Calculated properties

| Crystal | Case | Functional | Remark | Result |
|---|---|---|---|---|
| free-standing β-Ga2O3 (100) slab (C2/m phase) with 6 cation layers | indexed on a 12.2 × 3.0 × 5.8 Å cell, 2×1 cell, bare, doped with 1 Sc for Ga per 35 Å² cell, dopants in the middle layers | r2SCAN+rVV10 | not checked against measurements | average effective coordination number of Sc 5.8; average Sc bond length 2.075 Å; average Bader charge of Sc 2.12 e; average change in the vectors between bonded atoms far from any dopant 0.01 Å |
| a free-standing (100) film of 6 cation layers cut from polar orthorhombic (Pca21) HfO2 | polar axis c, 1×2 cell, bare, doped with 2 Sc for Hf and 1 O vacancy per 51 Å² cell, dopants in the middle layers | r2SCAN+rVV10 | not checked against measurements; the doped film is only metastable | average effective coordination number of Sc 5.5; average Sc bond length 2.095 Å; average Bader charge of Sc 2.09 e; closest Sc···Sc contact distance 3.67 Å; closest Sc-to-O-vacancy distance 2.22 Å; average change in the vectors between bonded atoms far from any dopant 0.13 Å |